Computed values

initially bare β-Si3N4(10-10), then modified (added HF: 0.8 per nm²), recoil ejection of SiF from the surface, kick along the outward normal to the group SiF as a whole, which has 3 Si-N bonds to the surface and whose Si lies 1.58 Å below the highest atom, 1.32 nm² cell at 0 K, one trajectory after a recoil of 15.37 eV; r2SCAN molecular dynamics; magnetic moment within the SiF's atomic spheres (at 6.87 fs) 0.00 μB; magnetic moment within the SiF's atomic spheres (at 14.23 fs) 0.00 μB; magnetic moment within the SiF's atomic spheres (at 24.31 fs) 0.29 μB; magnetic moment within the SiF's atomic spheres (at 37.81 fs) 0.00 μB; magnetic moment within the SiF's atomic spheres (at 52.81 fs) 0.00 μB; magnetic moment within the SiF's atomic spheres (at 72.31 fs) 0.16 μB